Simulation summary

transition-state theory on r2SCAN+rVV10 predicts that the reaction Si-N + CH3OH → Si-OCH3 + H-N of one molecule with one Si-N bond in SiN:H (amorphous, H content 20 at.%, model Si44N62H26) (for a single typical 1.76 Å bond, target Si 4-fold coordinated by N, leaving N attached to 1 H and 2 Si at 103° and 121° to the bond) (remark: not checked against measurements; the glass is a bond-switching model; other bonds change too; may be several orders of magnitude too high; the attacked bond doesn't fully break; no tunnelling or back reaction) has a log10 of the rate per bond in s⁻¹ (in equilibrium with the gas at 1 bar, 25 °C) of -40.8.
transition-state theory on r2SCAN+rVV10 predicts that the reaction Si-C + H2O → Si-OH + H-C of one molecule with one Si-C bond in hydrogenated amorphous silicon carbonitride (SiCN:H) with 21% H (modelled as Si46N32C26H28) (at one 1.92 Å bond picked for a low transition state, with the attacked Si bonded to 2 N and 2 C, and the leaving C to 1 H and 3 Si at angles of 84°, 111° and 113° to the bond) (remark: not checked against measurements; the glass is a bond-switching model; other bonds change too; this glass's gap and easiest reactions may be those of defects; may be several orders of magnitude too high; the highest of 2 saddles; rough, as the saddle's unstable mode wasn't resolved; a higher saddle may lie on the way; counted from a lower form of the glass; no tunnelling or back reaction) has a log10 of the rate per bond in s⁻¹ (in equilibrium with the gas at 1 bar, 25 °C) of -3.9.
transition-state theory on r2SCAN+rVV10 predicts that the reaction Si-O + H2O → Si-OH + H-O of one molecule with one Si-O bond in CaMgSi2O6 with an amorphous structure (attack on the Si of one SiO5 unit, at a 1.91 Å bond selected for a low-lying product, leaving O shared by 2 Si and 1 Mg at 93° and 138° to that bond) (remark: not checked against measurements; a learned potential made the glass; other bonds change too; may be several orders of magnitude too high; the search is unsure in glasses with a metal; the highest of 2 saddles; no tunnelling or back reaction) has a log10 of the rate per bond in s⁻¹ (in equilibrium with the gas at 1 bar, 25 °C) of -2.7.
transition-state theory on r2SCAN+rVV10 gives the reaction Al-O + NH3 → Al-NH2 + H-O of one molecule with one Al-O bond in Al2O3 with an amorphous structure (one typical site: 1.91 Å bond, attacked Al with 5 O neighbors, leaving O with 4 Al neighbors, angles to the bond 91°, 92° and 156°) (remark: not checked against measurements; a learned potential made the glass; other bonds change too; the search is unsure in glasses with a metal; rough, as the saddle's unstable mode wasn't resolved; the attacked bond doesn't fully break; no tunnelling or back reaction) a log10 of the rate per bond in s⁻¹ (in equilibrium with the gas at 1 bar, 400 °C) of -14.1 and a log10 of the rate per bond in s⁻¹ (in equilibrium with the gas at 1 bar, 900 °C) of -6.2.
transition-state theory on r2SCAN+rVV10 gives the reaction Si-H + H2O → Si-OH + H2 of one molecule with one Si-H bond in a-Si:H with C_H = 10 at.% (simulation cell: H12Si108) (at one 1.5 Å bond picked for a low product, with the attacked Si bonded to 1 H and 3 Si, and the leaving H to 1 Si) (remark: not checked against measurements; a learned potential made the glass; some cells of the glass have a lower form; no tunnelling or back reaction) a log10 of the rate per bond in s⁻¹ (in equilibrium with the gas at 1 bar, 400 °C) of -3.2 and a log10 of the rate per bond in s⁻¹ (in equilibrium with the gas at 1 bar, 900 °C) of 0.7.
transition-state theory on r2SCAN+rVV10 predicts that the reaction Ga-O + H2O → Ga-OH + H-O of one molecule with one Ga-O bond in amorphous Ga2O3 (at one 1.79 Å bond picked for a low product, with the attacked Ga bonded to 4 O, and the leaving O to 2 Ga at an angle of 103° to the bond) (remark: not checked against measurements; a learned potential made the glass; other bonds change too; may be several orders of magnitude too high; the search is unsure in glasses with a metal; the attacked bond doesn't fully break; no tunnelling or back reaction) has a log10 of the rate per bond in s⁻¹ (in equilibrium with the gas at 1 bar, 25 °C) of 4.4.
transition-state theory on r2SCAN+rVV10 gives the reaction Si-O + NH3 → Si-NH2 + H-O of one molecule with one Si-O bond in amorphous MgSiO3 (at one 1.61 Å bond picked as typical, with the attacked Si bonded to 4 O, and the leaving O to 1 Si and 3 Mg at angles of 82°, 99° and 113° to the bond) (remark: not checked against measurements; a learned potential made the glass; other bonds change too; the search is unsure in glasses with a metal; the attacked bond doesn't fully break; no tunnelling or back reaction) a log10 of the rate per bond in s⁻¹ (in equilibrium with the gas at 1 bar, 400 °C) of -13.8 and a log10 of the rate per bond in s⁻¹ (in equilibrium with the gas at 1 bar, 900 °C) of -5.9.
transition-state theory on r2SCAN+rVV10 predicts that the reaction Ti-O + H2O → Ti-OH + H-O of one molecule with one Ti-O bond in SrTiO3 with an amorphous structure (at a representative 1.83 Å Ti–O bond, attacked Ti coordinated by 5 O, leaving O by 2 Ti and 2 Sr at 90°, 94° and 129° to the bond) (remark: not checked against measurements; a learned potential made the glass; other bonds change too; the search is unsure in glasses with a metal; the attacked bond doesn't fully break; no tunnelling or back reaction) has a log10 of the rate per bond in s⁻¹ (in equilibrium with the gas at 1 bar, 400 °C) of -1.2 and a log10 of the rate per bond in s⁻¹ (in equilibrium with the gas at 1 bar, 900 °C) of 1.2.